Within HSE06@PBE, a two-dimensional crystal of SnO (tin monoxide) is found to have a computed energy gap of 3.1 eV.